Sc5Co2As in Fmmm, neutral vacancy on the cobalt sublattice (VCo), 32-atom cell | r2SCAN | mean outward shift of the defect site's first shell of neighbours -0.089 Å | largest shift of a host atom 1.126 Å